Crystal, Space group, System, Method, Remark, Result
nickel monoboride, Cmcm, "substitutional aluminum on the nickel site, substitution level 1/12", LDA, -, DOS within ~0.4 eV of EF 0.395 states/eV per atom
BiNaK2, P6_3/mmc, "(10-10) surface plane, 9.8 Å thick layer", PBEsol, -, surface energy γ 0.4 J/m^2
TiNb2Ge6, C222, -, HSE06, -, theoretical VBM–CBM gap 0.0 eV
delafossite CuLaO2, R-3m, "substitutional europium on the lanthanum site, 25% Eu doping", PBEsol, -, net spin magnetisation per cell 6 μ_B; largest local spin magnetic moment μ_spin 6.179 μ_B
Sn2HfSe6, P-3m1, "neutral missing selenium atom (site 3 of 3), 36-atom simulation cell", PBEsol, -, theoretical ε(lowest unoccupied) − ε(highest occupied) 0.062 eV
W2La2O9, P-1, "substitutional titanium on the lanthanum site (site 1 of 2), substitution level 1/4", Hartree-Fock, -, net spin magnetisation per cell 1 μ_B; largest local spin magnetic moment μ_spin 0.818 μ_B
Cu3Pt2, Pm, "neutral missing platinum atom (site 1 of 4), Cu-rich limit, 30-atom supercell", HSE06, doubtful: it includes the strain energy of another functional's geometry, energy of formation 1.1 eV
PbCoIrO6, P312, "neutral missing oxygen atom, 27-atom simulation cell", LDA, -, DOS within ~0.4 eV of EF 0.719 states/eV per atom; spin polarization around the Fermi energy -2.79 %; largest local spin magnetic moment μ_spin 0.352 μ_B
Sr2Pt4Zn3Ga, C222, "Au substituting for Zn (4-fold site), 1 in 9", r2SCAN, -, lattice constant a 6.073 Å; cell parameter along the b axis 6.123 Å; cell parameter along the c axis 10.55 Å; mean dopant–neighbour distance over the 4 closest atoms 2.685 Å; volume change per atom 0.826 %
Mg7Sb, P-6m2, "substitutional silver on the magnesium site (site 2 of 3), substitution level 1/42", r2SCAN, doubtful, DOS within ~0.4 eV of EF 0.356 states/eV per atom
Al2GaP3, P31m, -, HSEsol, -, theoretical smallest direct gap 2.659 eV
Bi3Te4, -, "I substituting for Te (6-fold site) in a sheet, 6.25% I", vdW-DF-C09, -, DOS within ~0.4 eV of EF 0.494 states/eV per atom